bilayer of GaSe-type GaInS2 (S-In-Ga-S from the bottom) on HfSe2 sliding from AbC AbbA to AbC BccB stacking, stacking order: bottom → top, anions: uppercase, in-plane lattices: strained to match / LDA (remark: not checked against measurements) / a-axis lattice constant: 3.667 angstrom / change in the electrostatic potential discontinuity, top-side minus bottom-side vacuum: -54.1 mV / magnitude of ΔP_2D/2 on switching (out-of-plane dipole per unit area): 0.240 pC/m / interlayer sliding barrier for sliding away from AbC AbbA stacking: 26.56 meV per unit cell / interlayer sliding barrier per unit area leaving AbC AbbA stacking: 2.281 meV/Å² / energy barrier to sliding out of AbC BccB stacking: 5.73 meV per unit cell
bilayer of boron phosphide on MoSSe (Se-Mo-S from the bottom) sliding from AbA Bc to AbA Ca stacking, stacking order: bottom → top, anions: uppercase, in-plane lattices: strained to match / r2SCAN+rVV10 (remark: not checked against measurements) / a-axis lattice constant: 3.216 angstrom / biaxial strain, MoSSe layer with Se-Mo-S ordering from the bottom: -0.62 % / magnitude of the vacuum-level difference across a freestanding MoSSe layer on this lattice: 0.747 V / biaxial strain of the boron phosphide layer: 0.53 % / interlayer binding energy (in AbA Bc stacking): 20.14 meV/Å²
α-In2Se3-type GaInSe2Te monolayer, atomic planes Se/Ga/Te/In/Se from bottom to top, relaxed starting from the polar arrangement, bottom metal 4-fold, top metal 6-fold coordinated / r2SCAN+rVV10 (remark: another form is lower than the polar one) / a-axis lattice constant: 4.000 angstrom
bilayer of H-MoSTe (S-Mo-Te from the bottom) on H-MoSTe (Te-Mo-S from the bottom) sliding from AbA BaB to AbA CbC stacking, anion positions in capital letters, lowest atomic plane first / optB86b-vdW (remark: not checked against measurements) / fixed lattice constant (a = a_monolayer): 3.339 angstrom
2L InTe with parallel GaSe-type layers, sliding AbbA BccB → AbbA CaaC, anion positions in capital letters, lowest atomic plane first / optB86b-vdW (remark: not checked against measurements) / fixed lattice constant (a = a_monolayer): 4.310 angstrom / change in the electrostatic potential discontinuity, top-side minus bottom-side vacuum: 88.3 mV / magnitude of ΔP_2D/2 on switching (out-of-plane dipole per unit area): 0.391 pC/m / second-order 2D elastic constant C11 of a single sheet: 44.5 N/m / second-order 2D elastic constant C12 of a single sheet: 11.5 N/m
a bilayer of α-In2Se3-type Ga2Te3 (fourfold side down) sliding from AbBcA BaAcB to AbBcA CbBaC stacking, sites lettered from the bottom, anions in capitals / rev-vdW-DF2 (remark: not checked against measurements; a layer's own planes slip at some shifts, so it may keep its form only by symmetry) / fixed lattice constant (a = a_monolayer): 4.119 angstrom
sliding vdW homobilayer of GaS (0° twist, initial stacking AbbA BccB, final stacking AbbA CaaC), out-of-plane pressure of 1 GPa, stacking labeled bottom to top, anions in uppercase / rev-vdW-DF2 (remark: not checked against measurements) / fixed lattice constant (a = a_monolayer): 3.600 angstrom / change in the electrostatic potential discontinuity, top-side minus bottom-side vacuum: 46.3 mV / magnitude of ΔP_2D/2 on switching (out-of-plane dipole per unit area): 0.205 pC/m / theoretical shear strength for interlayer slip: 456 MPa / second-order 2D elastic constant C11 of a single sheet: 85.2 N/m / second-order 2D elastic constant C12 of a single sheet: 19.5 N/m
parallel MgCl2 (top)/PtSe2 (bottom) bilayer along the AbC AbC → AbC BcA sliding path, stacking order: bottom → top, anions: uppercase, in-plane lattices: strained to match / rev-vdW-DF2 (remark: not checked against measurements) / a-axis lattice constant: 3.684 angstrom / change in the electrostatic potential discontinuity, top-side minus bottom-side vacuum: -74.1 mV / magnitude of ΔP_2D/2 on switching (out-of-plane dipole per unit area): 0.328 pC/m
antiparallel bilayer of GaSe-type AlS sliding from AbbA BaaB to AbbA CbbC stacking, anion positions in capital letters, lowest atomic plane first / rev-vdW-DF2 (remark: not checked against measurements) / fixed lattice constant (a = a_monolayer): 3.566 angstrom / peak interlayer shear stress (out of AbbA BaaB stacking): 267 MPa
bilayer of HfSSe (Se-Hf-S from the bottom) on HfSSe (S-Hf-Se from the bottom) sliding from AbC AbC to AbC BcA stacking, anion positions in capital letters, lowest atomic plane first / LDA (remark: not checked against measurements) / fixed lattice constant (a = a_monolayer): 3.618 angstrom / sliding barrier relative to AbC AbC stacking: 44.29 meV per unit cell / area-normalised sliding barrier from the AbC AbC stacking: 3.906 meV/Å² / sliding activation energy out of AbC BcA stacking: 1.73 meV per unit cell / theoretical interlayer shear strength, sliding out of AbC AbC stacking: 711 MPa